First-principles data

1. ordered Ge0.25Si0.75 (P-4m2, No. 115), Ni replacing Ge, an ordered alloy: DD-RSH-CAM (remark: this method missed its lab check on levels) zero phonon line (electron capture at charge 0) 0.49 eV, relaxation energy (electron capture at charge 0) 0.14 eV, mean phonon energy (electron capture at charge 0) 30 meV, lower bound on the Huang Rhys factor (electron capture at charge 0) 4.8, classical barrier to nonradiative capture (electron capture at charge 0) 0.20 eV, emission peak if radiative (electron capture at charge 0) 0.34 eV